compound; symmetry; functional; result; experiment
AgInSiSe₄; I-4, no. 82; r2SCAN+rVV10; B0 38 GPa; -
MgIn₂SnN₄; I-42m, no. 121; r2SCAN; "elastic shear modulus 59 GPa; Young's modulus 156 GPa"; -
Ca3BiO6; R-3; r2SCAN; "ρ 4.66 g/cc; ΔE vs. competing phases 86 meV/atom; cohesive energy Ec 4.81 eV per atom; electronic density of states at the Fermi level N(EF) 0.67 per eV per atom"; -
NaGaTe₂; I4/mcm, no. 140; r2SCAN+rVV10, Reuss's bound at 300 K; Reuss bulk modulus at room temperature from dispersion-corrected r2SCAN 23.2 GPa; -
Cd₂PbSiP₄; I-4, no. 82; a thermal average over PBEsol's bands (fitted to HSE06's, with spin-orbit coupling); hole conductivity effective mass (HSE06 bands) 0.770 m0; -
(001) Sc₃Fe surface; Cmcm, no. 63; r2SCAN; surface energy γ 1.23 J/m²; -
Na₂ZrSe₃; C2/m, no. 12; QSGW; computed energy gap 2.95 eV; -
Ca3N2; R-3c; r2SCAN; ΔHf -0.94 eV per atom; Ca3N2 (hexagonal): formation enthalpy = -432 kJ/mol